{"compound": "a-HfO2/a-In2O3 stack", "system": "O vacancy with 2 N in place of 2 O beside it (charge +2; 0.6 Å into the amorphous In2O3 from the interface; nearest its centre are Hf at 1.5 Å, N at 1.9 Å and N at 1.9 Å) in a stack", "method": "PBEsol on HSE06 geometries", "remark": "atoms' shifts narrowly missed their lab check; one small model of the interface; includes a wider rearrangement of the stack", "defect-induced Hf 4f BE shift in the initial-state approximation (one atom, 1.5 Å from the defect center) [eV]": 0.03, "initial-state O 1s BE shift due to the defect for the atom with the lower of 2 distinct values 2.3 Å from its center [eV]": -0.03, "initial-state ΔBE(O 1s) due to the defect (single atom, higher ΔBE of 2 site types 2.3 Å from defect center) [eV]": 0.09, "defect-induced In 3d BE shift in the initial-state approximation (one atom, 2.4 Å from the defect center) [eV]": 0.59, "defect-induced In 3d BE shift in the initial-state approximation (one atom, 2.6 Å from the defect center) [eV]": 0.75, "initial-state O 1s BE shift due to the defect for the atom with the lower of 2 distinct values 2.7 Å from its center [eV]": 1.19}